Formula & System & Functional & Remark & Result \\
\hline
low-density amorphous structure of InGaZnO$_{4}$ at 5.24 grams per cubic centimetre & In atom (bonded to 5 O; 3.08 Å from the defect) at interstitial H (charge -1; as H on metal; nearest metals Zn at 1.8 Å, In at 1.9 Å, In at 2.8 Å, Ga at 2.8 Å and In at 3.1 Å) & DFT-r2SCAN & such values missed their lab check, which had only other elements; a learned potential made the glass; usually not the lowest form at this charge & quadrupole coupling C_Q of ¹¹⁵In -227 MHz; field-gradient asymmetry η 0.49 \\
amorphous In-Ga oxide (In:Ga = 2:1) & O atom (bonded to 2 In and 1 Ga; 3.60 Å from the defect) at interstitial H (charge +1; as a hydroxyl; nearest metals Ga at 2.3 Å, Ga at 2.5 Å, In at 2.7 Å, In at 3.1 Å and In at 3.3 Å) & DFT-r2SCAN & such values missed their lab check; a learned potential made the glass; includes a lasting rearrangement of the glass & quadrupole coupling C_Q of ¹⁷O 5.93 MHz; field-gradient asymmetry η 0.26 \\